DFT results

r2SCAN+rVV10//rev-vdW-DF2 gives CH3CH2I* → CH3CHI* + H* on Ru(0001) precovered with 1.3 cod nm⁻² (1.59 nm² cell, cod: 1,5-cyclooctadiene) (remark: the same calculation in rev-vdW-DF2 missed its lab check on clean surfaces' barriers; a lower path, on which other bonds change too, may exist; a reactant or product has no intact minimum; the clean surface's cell may differ in width; the clean surface's value is doubtful; further bonds break past the saddle) a change in apparent activation energy relative to the clean surface, both measured from the gas phase of 1.02 eV.

RPBE//rev-vdW-DF2 gives the dissociation of adsorbed NH3 into adsorbed NH2 and H on (CH3)3CN-precovered Mo(321) (3.0 (CH3)3CN per nm²) (lateral cell area: 1.67 nm²) (remark: the layer has a lower arrangement that the search missed; counts from the reactant's rearranged layer; the top may be too high, as its layer is in a higher form than the reactant's; the search may have missed a lower arrangement of the layer; the clean surface's cell may differ in width) a change in apparent activation energy relative to the clean surface, both measured from the gas phase of 0.92 eV.

optB88-vdW//rev-vdW-DF2 predicts that the reaction H2O2* → 2 OH* on Rh(111) precovered with 11.9 O per nm² (1.01 nm² cell) (remark: the same calculation in rev-vdW-DF2 missed its lab check on clean surfaces' barriers; the clean surface's value is doubtful) has a change in apparent activation energy relative to the clean surface, both measured from the gas phase of 0.27 eV.

r2SCAN+rVV10//rev-vdW-DF2 gives the reaction Ir(EtCp)(chd)* + O* → Ir(cyclo[C(CHCH3)CHCHCHCH])(chd)* + OH* on Ir(111) precovered with 5.0 O per nm² (1.61 nm² cell, chd: 1,3-cyclohexadiene) (remark: the same calculation in rev-vdW-DF2 missed its lab check on clean surfaces' barriers; the clean surface's cell may differ in width) a change in apparent activation energy relative to the clean surface, both measured from the gas phase of 0.09 eV.